Crystal, System, Method, Remark, q for E_VBM ≤ EF ≤ E_CBM in a-InGaZnO₄ [e]
defect complex of an oxygen vacancy and an added hydrogen atom near the a-SiO₂/a-InGaZnO₄ heterointerface (model 2), "in the amorphous InGaZnO₄, 2.3 Å away from interface 1", HISS, one site in one model; shallow levels aren't counted; the passivant doesn't stay bonded at the defect; a nearby site is lower; a lower state of another sort isn't counted; includes a wider rearrangement of the stack, 3
"near-interfacial V_O defect with one F atom added, a-Al₂O₃ on a-InGaZnO₄", "in the amorphous Al₂O₃, 5.1 Å away from interface 2", HISS, one site in one model; shallow levels aren't counted, 1